| Formula | Space group | Case | Functional | Remark | Result |
|---|---|---|---|---|---|
| Mg$_5$Zn (110) surface | P4/mmm, tetragonal | 8.9 Å thick film | DFT (LDA) | doubtful: it includes the strain energy of another functional's geometry | surface formation energy 0.82 J m-2 |
| Rb$_2$IrO$_2$F$_4$ | C2/m, monoclinic | S$_\text{O}$ center, 1 out of 8 | DFT (r2SCAN) | - | a 10.29 Å; lattice constant b 6.108 Å; lattice parameter c 4.866 Å; average nearest-neighbor distance at the doped site 2.168 Å; ΔV/V (per-atom volumes) 3.688 % |
| CaRuCoAs$_2$ | I$\bar{4}$m2, tetragonal | - | DFT-PBEsol | - | lowest zone-centre optic mode frequency (negative when imaginary) 132.5 cm⁻¹ |
| Ba$_4$Ga$_2$O | P2$_1$/m, monoclinic | neutral Va$_\text{Ga}$ center (7-fold site), supercell of 28 atoms | HISS | - | DOS within ~0.4 eV of E$_F$ 0.592 states/eV per atom |
| Pd$_9$Sn$_2$Bi | P4/mmm, tetragonal | - | SCAN+rVV10 | - | DOS within ~0.4 eV of E$_F$ 0.354 states/eV per atom |
| Cd3Hg4ZnS8 | Pm | Ga substituting for Cd (site 3 of 3), 1 in 6 | SG4 | doubtful: it includes the strain energy of another functional's geometry | substitutional energy 0.59 eV |
| Cu$_2$CdSnS$_4$ | Fmm2, orthorhombic | - | hybrid DFT (HSE06) | - | conduction-band effective mass 0.16 m_e |
| Cr2Te2BrI | - | sheet | DFT (LDA) | doubtful | WF 5.72 eV |
| CdHg5S3Se3 | Cm | - | hybrid DFT (HSE06) | - | theoretical E$_g$ 0.28 eV |
| SrCdSbBr | R$\bar{3}$m, rhombohedral | - | HSE06+D3(BJ) | - | theoretical maximum gap around the Fermi energy 1.007 eV; theoretical E$_{gap}$ (HOMO-LUMO) 1.007 eV |
| ZnCd$_5$B$_2$P$_2$O$_{14}$ | P1, triclinic | - | hybrid DFT (HSE06) | - | theoretical E$_g$ 4.10 eV |
| Cu3Si2 | R-3m | (0001) surface, 9.8 Å film | r2SCAN+D4 | - | DOS within ~0.2 eV of E$_F$ 0.408 states/eV per atom |